rVV10 run on monoclinic VSi2I6 (C2/m) finished: lowest zone-center optical phonon frequency (negative if imaginary) = 32.27 cm-1
HSE06 run on VRhZn (P4/nmm), -3% biaxial strain in the (001) plane, other dimensions held finished: lowest zone-center optical phonon frequency (negative if imaginary) = 97.69 cm-1